First-principles data

LAK with a full core hole on r²SCAN geometries predicts that an O atom (of a hydroxyl; neighbours In at 2.28 Å (which has 6 O), In at 2.30 Å (6 O), In at 2.31 Å (6 O); H at 0.977 Å; 0.98 Å from the defect) at interstitial H (charge +1; as a hydroxyl; nearest metals In at 2.6 Å, Zn at 2.7 Å, In at 2.7 Å, Ga at 2.7 Å and In at 2.8 Å) in amorphous mixed oxide of indium, gallium and zinc in the atomic proportions 3:1:1 (spectral broadening 1 eV, measured ZnO peak used as the energy calibration standard) (remark: not checked against measurements; a learned potential made the glass) has a X-ray absorption cross-section σ at O K-edge peak 1 of 2 of 1.64 Mb and an O K-edge XAS intensity at the top of peak 2 of 2 (as a cross section) of 0.90 Mb.

DFT-r2SCAN gives an O atom (bonded to 4 In; 3.05 Å from the defect) at an O vacancy holding two H (charge +2; as one H on metal and a hydroxyl; the missing O was bonded to 4 In and 1 Zn; nearest metals Zn at 2.0 Å, In at 2.3 Å, In at 2.6 Å, In at 2.7 Å and In at 2.8 Å) in amorphous indium zinc oxide with an atomic In:Zn ratio of 5:1 (remark: such values missed their lab check; a learned potential made the glass) a C_Q(¹⁷O) of -1.36 MHz and a quadrupolar asymmetry parameter η<sub>Q</sub> of 0.82.

transition-state theory on rev-vdW-DF2//r²SCAN+rVV10 predicts that the reaction Ru(EtCp)2 → C14H17Ru* + H* (by C-H scission; Ru(EtCp)2 = bis(ethylcyclopentadienyl)ruthenium) at a full inhibitor layer of butanethiol (bound by BuSH → C4H9S* + ½ H2; 6.1 per nm²), less one molecule per cell, on bare Co(0001) surface (1.47 nm² supercell, gas pressure 10 Pa) (remark: not checked against measurements; an unconfirmed saddle; with estimated vibrations) has an Arrhenius activation energy E<sub>a</sub> with the adsorbed state as initial state, T = 250 °C of 1.50 eV, a log10 of the rate constant from the adsorbed state in s⁻¹ at 250 °C of -1.3, a decadic logarithm of the reverse reaction rate constant, k in s⁻¹, at 250 °C of 10.2 and a base-10 logarithm of the reactive sticking coefficient, 250 °C of -15.9.

r²SCAN with HSE06 band edges predicts that hafnium incorporated on the lithium sublattice (HfLi) in ferroelectric LiNbO<sub>3</sub> (space group R3c) (atoms exchanged with reservoirs of the pure elements) (remark: not checked against measurements) has an E<sub>form</sub> (E<sub>F</sub> at midgap) of -5.67 eV and an equilibrium charge state for a mid-gap Fermi level of 3 e.

r²SCAN+rVV10 predicts that one Xe atom on free-standing graphene with a six-atom hole (one ring) whose 6 rim atoms each carry one H (remark: r2SCAN+rVV10 missed its lab check on the few such cases measured) has a relative energy of the membrane-crossing TS (free gas + sheet = 0) of 4.20 eV, an E<sub>ads</sub> (physisorption, negative = bound) of -0.208 eV and a permeation barrier from the physisorbed state of 4.40 eV.

DFT-r2SCAN predicts that F on O's site in amorphous In-Ga-Zn oxide (In:Ga:Zn = 1:3:2) (at an O site originally bonded to Ga at 1.79 Å, Zn at 1.94 Å, Zn at 2.10 Å, In at 2.41 Å, Fermi level at the conduction band minimum, against ½F2 and ½O2) (remark: a learned potential made the glass; not checked against measurements; one site in one model; the ion has left its site, so it's more like an interstitial near a neutral vacancy) has a defect formation energy E^f[X^q] for q = -1 of 0.22 eV.

ωB97M-V//ωB97X-D3(BJ) (ωB97X-V for some structures) gives the gas-phase reaction MoOF4 + Si(OH)(NH2)3 → MoO(OSi(NH2)3)F3 + HF (second reactant: a molecular model of a silanol on nitride; surface modeled: silicon nitride) (remark: not checked against measurements; the new group bends back onto the metal, which a surface may not allow) a Δ<sub>r</sub>H(298 K) of -43.1 kJ/mol, a Gibbs free energy change for the reaction at 100 °C and 1 bar of -27.7 kJ/mol, a Gibbs free energy change for the reaction at 200 °C and 1 bar of -23.3 kJ/mol, a Gibbs free energy change for the reaction at 300 °C and 1 bar of -18.9 kJ/mol and a Gibbs free energy change for the reaction at 400 °C and 1 bar of -14.5 kJ/mol.

PBE0-D3(BJ)//ωB97X-D3(BJ) predicts that gaseous Mo(O)H2⁻ (doublet, anion of: dihydridooxomolybdenum) (remark: a ground state's spin is unsure) has an electronic energy of the quartet relative to the doublet of -0.13 eV.

r²SCAN+rVV10 gives a shorted PbTiO<sub>3</sub> FeCAP (P4mm phase, (001) orientation) with SrO-terminated SrRuO<sub>3</sub>(001) on both sides (17 cation planes thick, ending in TiO2, cubic perovskite SrRuO3 strained to fit the film, abrupt single-domain model, with Zr in place of all the outermost cations at its top interface, polarized toward the top interface, planes counted from the interface that the polarization points away from) (remark: not checked against measurements) a plane-resolved DOS at E = E<sub>F</sub> in cation plane no. 13 of 1.5e-05 per eV per cation, a plane-resolved DOS at E = E<sub>F</sub> in cation plane no. 14 of 1e-05 per eV per cation, a plane-resolved DOS at E = E<sub>F</sub> in cation plane no. 15 of 0.00034 per eV per cation, a plane-resolved DOS at E = E<sub>F</sub> in cation plane no. 16 of 0.00073 per eV per cation and a plane-resolved DOS at E = E<sub>F</sub> in cation plane no. 17 of 0.0081 per eV per cation.

TASK gives Ca<sub>2</sub>MgPt<sub>2</sub> (space group Immm) (remark: not checked against measurements) a ballistic-limit conductance per cross-sectional area, current crossing the (111) plane of 0.546 ×10¹⁵ S/m² and an orientation-averaged ballistic conductance per unit area of 0.514 ×10¹⁵ S/m².

DFT-PBEsol gives polar orthorhombic (Pca21) Hf0.5Zr0.5O2 with N on 6.25% of the anion sites and compensating vacancies on 3.12% of the O sites (stress-free, one quasi-random Hf16Zr16O58N4 cell) an ε<sub>r</sub>^S (static, mean) of 28.3, a low-frequency dielectric constant along [100], the long axis, at constant strain of 22.6, a strain-clamped static dielectric constant ε<sub>bb</sub> of 28.9 and a static dielectric constant along the polar c axis at fixed strain of 33.5.

DFT-HSE06 gives interstitial Ni in wurtzite GaN (space group P63mc) (in its lowest form at each charge) (remark: not checked against measurements) a (+1/0) charge transition level above the VBM at -1.5% hydrostatic volume change of 2.415 eV, a (+1/0) charge transition level above the VBM at +1.5% hydrostatic volume change of 2.347 eV, a defect level E(+1/0) − E<sub>v</sub>, (001) biaxial strain of -2% of 2.397 eV, a defect level E(+1/0) − E<sub>v</sub>, (001) biaxial strain of +2% of 2.201 eV, a defect level E(+1/0) − E<sub>v</sub> in the most stable orientation, uniaxially stressed along [100] to -1% strain of 2.346 eV and a defect level E(+1/0) − E<sub>v</sub> in the most stable orientation, uniaxially stressed along [100] to +1% strain of 2.338 eV.